Simulation summary

HSE06 on r2SCAN geometries run on Be-substituted InAlP2 (P-4m2, 12.5% of the Al sublattice, dopant concentration 1.4×10²¹ cm⁻³), long-range-ordered alloy, regularly spaced neutral dopants, constrained to the pristine r2SCAN cell, no SO coupling (remark: this method missed its lab check) finished: conductivity effective mass along c for the undoped host with rigid bands at the same hole concentration = 0.690 mₑ, rigid-band in-plane (⊥ c) optical effective mass of the undoped host at the same hole density = 0.656 mₑ
HSE06 on r2SCAN geometries run on Si3Ge in the P-4m2 structure with 6.25% substitution of Ge by Tl (7.5×10²⁰ cm⁻³), long-range-ordered alloy, regularly spaced neutral dopants, constrained to the pristine r2SCAN cell, no SO coupling (remark: this method missed its lab check) finished: conductivity effective mass along c for the undoped host with rigid bands at the same hole concentration = 0.347 mₑ, rigid-band in-plane (⊥ c) optical effective mass of the undoped host at the same hole density = 0.349 mₑ
TASK on r2SCAN geometries run on anatase TiO2 (I41/amd) with a 3.12% Ta fraction on the Ti sublattice (9.1×10²⁰ cm⁻³), periodic dopants in charge state q = 0, undoped lattice parameters from r2SCAN, w/o SOC (remark: the same calculation in HSE06 missed its lab check) finished: rigid-band optical mass m*_opt along c of the undoped crystal at matched electron density = 6.26 mₑ, optical effective mass normal to c of the undoped host at the same electron density in the rigid-band approximation = 0.638 mₑ
TASK on r2SCAN geometries run on Zn2SnO4 (P4122) with substitutional Mo_Zn on 3.12% of Zn sites, 7.7×10²⁰ /cm³, neutral dopant in a periodic supercell, site coordinated by 6 O, undoped r2SCAN lattice parameters, without SOC (remark: the same calculation in HSE06 missed its lab check) finished: rigid-band optical mass m*_opt along c of the undoped crystal at matched electron density = 0.421 mₑ, optical effective mass normal to c of the undoped host at the same electron density in the rigid-band approximation = 0.414 mₑ
r²SCAN run on Zn2SnO4 (P4122) with 6.25% Ce substitution for Zn (1.5×10²¹ cm⁻³), neutral impurity under periodic boundary conditions, site surrounded by 4 O, site-symmetry group 2, cell held at the undoped r2SCAN lattice, without spin-orbit coupling (remark: the same calculation in HSE06 missed its lab check) finished: rigid-band optical mass m*_opt along c of the undoped crystal at matched electron density = 0.465 mₑ, optical effective mass normal to c of the undoped host at the same electron density in the rigid-band approximation = 0.474 mₑ